{"compound": "Sr2Ca2Si3GeN4", "space_group": "Pm", "method": "DFT-LDA", "calculated band gap [eV]": 0.0}
{"compound": "PdHgIn4", "space_group": "P4/mmm, no. 123", "method": "DFT (PBEsol)", "bulk modulus [GPa]": 60}
{"compound": "YGeTaO6", "space_group": "P312, no. 149", "method": "r2SCAN meta-GGA", "remark": "doubtful", "hole mass (harmonic mean over directions) [m_e]": 2.172}
{"compound": "TlCoF6", "space_group": "R-3, no. 148", "method": "PET-OMat-S (machine-learned potential)", "elastic constant C44 [GPa]": 39.00, "Poisson's ratio (Hill average)": 0.146, "longitudinal speed of sound in a polycrystal [km/s]": 3.041, "transverse speed of sound in a polycrystal [km/s]": 1.959, "elastic Debye temperature [K]": 268.3}
{"compound": "In4N2AsSb", "space_group": "Pmm2, no. 25", "method": "r2SCAN meta-GGA", "lowest optical phonon at the zone centre (negative if imaginary) [cm⁻¹]": 46.12}
{"compound": "TaNi6Ga", "space_group": "P4/mmm, no. 123", "method": "PBEsol+DMFT", "calculated band gap [eV]": 0.0}
{"compound": "Ti3GaN2", "space_group": "P63/mmc, no. 194", "method": "MACE-MPA-0 (machine-learned potential)", "shear modulus (Hill average) [GPa]": 117.9, "Young's modulus (Hill average) [GPa]": 290.6, "elastic constant C11 [GPa]": 325.4, "elastic constant C12 [GPa]": 82.13, "elastic constant C13 [GPa]": 121.2, "elastic constant C33 [GPa]": 331.2}
{"compound": "chalcopyrite CdGeP2", "space_group": "I-42d", "experimental value": "band gap = 1.8 eV (chalcopyrite, 298 K)", "method": "HSE06 hybrid DFT", "calculated band gap [eV]": 1.7}
{"compound": "Pd6Se", "space_group": "R-3m, no. 166", "system": "+2% [1-100] uniaxial strain", "method": "DFT (PBEsol)", "remark": "doubtful: the average over energy may be far from the value at the Fermi level itself, and can even change the other way", "density of states within about 0.2 eV of the Fermi level [states/eV per atom]": 0.807}
{"compound": "La3AuN3", "space_group": "P4/mmm, no. 123", "system": "+0.75% [100] uniaxial strain", "method": "HSE06 hybrid DFT", "calculated band gap [eV]": 0.0}
{"compound": "CrMnAl", "space_group": "I4mm, no. 107", "method": "LAK", "density of states within about 0.2 eV of the Fermi level [states/eV per atom]": 0.557, "mean Fermi velocity [10⁵ m/s]": 3.154}
{"compound": "GaAl4As4Sb", "space_group": "Imm2", "system": "-0.75% biaxial strain in the (001) plane", "method": "r2SCAN meta-GGA", "remark": "doubtful", "hole mass (harmonic mean over directions) [m_e]": 0.249}